First-principles data

We ran AM05 on Pb_Nb in rhombohedral potassium niobate (substituted fraction x = 1/7) and found that its net spin magnetisation per cell is 0.999 μB and its largest on-site spin moment is 0.072 μB.
When InSbS (#6) is calculated with HSE06+D3, the lattice parameter along the a axis is 6.555 angstrom, the lattice constant b is 3.978 angstrom, the cell length c is 7.538 angstrom, the mass per unit volume is 4.731 g/cm^3, the mean NN distance is 2.615 angstrom and the average nearest-neighbor distance around S (CN = 3) is 2.527 angstrom.
When Y5CS5 (#12) is calculated with r2SCAN, the ΔHf is -2.1 eV/atom.
We ran PET-MAD-S 1.6 (machine-learned potential) on the (110) Ta3WMo2 surface (#123) (6.8 Å slab) and found that its surface energy σ is 3.0 J/m2.
When LaNi4Zn2 (I4/mmm) is calculated with PBEsol, the compression modulus is 131 GPa.
We ran HSEsol on In_Sc (q = 0) in ScIn2AlN4 (#166) (periodic cell with 32 atoms) and found that its theoretical largest gap near EF is 2.512 eV and its theoretical highest occupied to lowest unoccupied eigenvalue gap is 2.512 eV.
When Pb7S4Se3 (#8) is calculated with HSE06, the theoretical largest gap near EF is 0.807 eV and the theoretical highest occupied to lowest unoccupied eigenvalue gap is 0.807 eV.
We ran PET-OMat-S (machine-learned potential) on MgRh2Si (#63) and found that its V/N is 15 Å³ per atom.
When V_O (q = 0) (site 7 of 8) in ordered Mg0.875Zn0.125O (#8) (32-atom supercell, elemental reference states) is calculated with BEEF-vdW, the E_f is 6.4 eV.
We ran PBEsol on V_Sn (q = 0) (site 2 of 6) in Sn3Ge3Si (#44) (periodic cell with 28 atoms) and found that its near-Fermi-level density of states (DOS, window half-width ≈ 0.4 eV) is 0.209 states/eV per atom.
We ran r2SCAN on Mg2Co3Ga (#166) and found that its near-Fermi-level density of states (DOS, window half-width ≈ 0.4 eV) is 0.441 states/eV per atom, its spin polarization near the Fermi level is -26.57 % and its largest on-site spin moment is 1.612 μB.
When In substituting for Sn (site 1 of 2) in SnGe4 (Cm) (1 in 6) is calculated with WC (remark: doubtful: it includes the strain energy of another functional's geometry), the ΔE_sub is 0.4 eV.
When the (010) surface of Rb2SnZn2Te4 (C2/m) (8.9 Å film) is calculated with r2SCAN, the valence band maximum below the vacuum level is 4.2 eV.
We ran PET-OMat-S (machine-learned potential) on Mn substituting for Ti in ZrTiMoIr (F-43m) (1 in 8) and found that its ΔE_sub is 1.4 eV.
We ran PBEsol on the (111) Sc2Ni6B surface (#225) (4.3 Å slab) and found that its near-Fermi-level density of states (DOS, window half-width ≈ 0.2 eV) is 0.430 states/eV per atom.
When Ge_O (site 4 of 5) in monoclinic indium vanadate (#12) (substituted fraction x = 1/16) is calculated with LDA (remark: doubtful: it includes the strain energy of another functional's geometry), the ΔE_sub is 4.7 eV.